Calculations on the (101) surface of marcasite-type RuP2 in Pnnm with DFT-r2SCAN yield a surface energy γ of 1.63 J/m².

Calculations on IrLuSi in Pnma, no. 62 with DFT-r2SCAN yield an E_form of -1.18 eV atom⁻¹.

With DFT-r2SCAN, we obtain for GaPt₃Pd₂ in C2/m, no. 12 a γ (most stable face and termination) of 1.30 J/m².

Calculations on ZnBe₃Po₂Te₂ in Pm, no. 6 with r2SCAN+rVV10 yield an atomic volume of 25.1 A^3/atom.

With PBE bands matched to HSE06, with golden-rule ionisation and PBE phonon scattering in an energy-diffusion equation, we obtain for 1.5 µm of AlSb, doped to 1e15 cm⁻³ a field at which the hole ionization coefficient β equals 10⁴ cm⁻¹ of 0.346 MV/cm.

Calculations on BaGeSi₃O₉ in Ama2, no. 40 with DFT-r2SCAN yield an atomic volume of 12.7 A^3/atom.

With DFT-r2SCAN, we obtain for La2NdAl6 in P6/mmm a calculated density of 4.28 g/cm³, an energy above the lowest-energy combination of other phases of 34 meV per atom and a total density of states (TDOS) at E_F of 0.49 per eV per atom.

With r2SCAN+rVV10, we obtain for SnGaLiO₄ in P4₁22, no. 91 a m*_DOS,e of 0.32 m₀, a lightest principal electron mass of 0.32 m₀, an effective electron mass m_n* in the direction of largest mass of 0.34 m₀, a splitting between the lowest and next conduction bands at the conduction band minimum of 2.51 eV, a DOS effective mass m_d* for holes of 11.75 m₀ and a hole effective mass in the lightest direction of 4.47 m₀.

With r2SCAN+rVV10, we obtain for a (101̄0)-oriented surface of ThTe₂ (thorium ditelluride) in P6₃/m, no. 176 a VBM depth below vacuum of 5.76 eV.

Calculations on a (101)-oriented surface of ThSi2-type barium digermanide with DFT-PBE yield a work function Φ of 2.23 eV.

With r2SCAN+rVV10, we obtain for LaSbSe in P4/nmm, no. 129 a calculated density of 6.73 g/cm³, an energy above the lowest-energy combination of other phases of 7 meV per atom, a cohesive energy E_c of 5.01 eV atom⁻¹ and a total density of states (TDOS) at E_F of 0.05 per eV per atom.

With DFT-r2SCAN, we obtain for BeCs₂SiO₄ in F4̄3m, no. 216 an atomic volume of 14.4 A^3/atom.

With DFT-r2SCAN, we obtain for AlAuLa in Pnma, no. 62 an atomic volume of 23.2 A^3/atom.

With DFT-r2SCAN, we obtain for PbThLaSb in P4/nmm, no. 129 an E_form of -1.01 eV atom⁻¹.

Calculations on Ga₂Pt₂Ge in P6₃/mmc, no. 194 with DFT-r2SCAN yield a magnetic moment per atom of 0.00 μ_B/atom.

Calculations on SiH(NMe2)3, 120 °C with B3LYP-D3(BJ) yield an E_TS on oxide of 0.24 eV and a surface reaction energy on oxide of -0.83 eV.

Calculations on SnS, doped with 10^19.7 cm⁻³ Na, grown at 700 °C with anion share 0.9 with VASP (PBEsol with hybrid band edges) yield a base-10 logarithm of the hole concentration per cm³ of 19.90 and a decimal logarithm of the compensation charge density in cm⁻³ of 15.18.

Calculations on a (0001)-oriented surface of W₃TiMgN₆ in P3̄1m, no. 162 with DFT-r2SCAN yield a r2SCAN-calculated oxygen adsorption energy ΔE_O of -0.09 eV.

Calculations on TiTeSe in P3m1 with r2SCAN+D4 yield a sliding barrier ΔE_slide of 0.77 meV Å⁻² and an interlayer slip barrier (harder-to-shear interface if there are two) of 1.10 meV Å⁻².

Calculations on Os₂BaSiP in I4mm, no. 107 with DFT-PBE yield an atomic volume of 20.3 A^3/atom.

Calculations on BAs, doped with 10^19.36 cm⁻³ Be, grown at 800 °C with anion share 0 and 10^−1 bar of hydrogen, annealed at 700 °C with HSE (25% exact exchange, 33% in cubic BN) defect energies in mass action (remark: an upper limit) yield a decimal logarithm of the compensation charge density in cm⁻³ of 12.

With VASP (PBEsol with hybrid band edges), we obtain for a crystal of germanium grown at 820 °C with gallium impurities at a density of 10^19.84 cm⁻³ a base-10 logarithm of the hole concentration per cm³ of 19.84, a decimal logarithm of the compensation charge density in cm⁻³ of 12.33 and a dopant supersaturation of -0.480 eV.

Calculations on aluminum-doped GeO₂ with a dopant concentration of 10^15.6 cm⁻³, annealed at 900 °C after growth at 1250 °C, an anion share of 1 and a hydrogen partial pressure of 10^0 bar with VASP (PBEsol) (remark: hydrogen from H2 or its compound with the anion, whichever gives it the lower chemical potential) yield an acceptor depth of 0.112 eV.

With HSE06 multiphonon and radiative capture coefficients in Shockley-Read-Hall statistics, we obtain for the Be–S defect in a layer of Ga₂₁In₁₅N₃₆ of thickness 10 nm a log10 SRH carrier lifetime of -6.31 s.

Calculations on Ba2ThAs2 in P-3m1 with DFT-PBEsol yield an atomic volume of 37.6 A^3/atom.

Calculations on Co₂BeO₄ in Fd3̄m, no. 227 with DFT-r2SCAN yield a compression modulus of 247 GPa.

Calculations on GaAs grown at 400 °C (anion share 0.6) with Zn at a doping level of 10^18.4 cm⁻³ with HSE (33% exact exchange) defect energies in mass action yield a base-10 logarithm of the hole concentration per cm³ of 18.40, a log₁₀ of the solute saturation concentration in cm⁻³ of 18.95 and a dopant supersaturation of -0.149 eV.

Calculations on ZnPt₂ in I4/mmm, no. 139 with DFT-PBE yield an atomic volume of 14.9 A^3/atom.

Calculations on WS₂ grown at 1100 °C (anion share 0.85) with Nb at a doping level of 10^20.6 cm⁻³ with VASP (PBEsol) yield a base-10 logarithm of the hole concentration per cm³ of 20.60, a log₁₀ of the solute saturation concentration in cm⁻³ of 20.95 and a dopant supersaturation of -0.280 eV.

In experiments on SnWO4 (phase not stated), the formation enthalpy is -1163 kJ/mol (298 K). Calculations on SnWO₄ (stannous tungstate) in P2₁3, no. 198 with PBE0 yield an E_form of -1.85 eV atom⁻¹.

Calculations on 3-fold coordinated V_O with neighboring Nb and Sc in HfO₂ for Δμ(O) = −2 eV with our DFT code (r2SCAN, Freysoldt) yield a trap depth of the first electron of 1.98 eV, an effective Hubbard U of the defect of 0.352 eV and a binding energy E_bind of 0.591 eV.

With DFT-r2SCAN, we obtain for AcBaNa₃O₄ in P1, no. 1 a magnetic moment per atom of 0.00 μ_B/atom.